Computed values

Task: estimate the r2SCAN+rVV10 result for the reaction Ta-O + H2O → Ta-OH + H-O of one molecule with one Ta-O bond in a-Ta2O5 (pre-reaction complex at one 2.06 Å bond chosen for a low-energy transition state, attacked Ta bonded to 5 O, leaving O bonded to 2 Ta, Ta–O–Ta angle 139°) (remark: a learned potential made the glass; other bonds change too).
Answer: Ta(attacked)–O(leaving) distance 2.08 angstrom, distance between the attacked Ta and the O of the molecule 2.87 angstrom, distance d(O–H) between the molecule's O and the H being transferred 0.98 angstrom and distance between the leaving-group oxygen and the transferring hydrogen 2.25 angstrom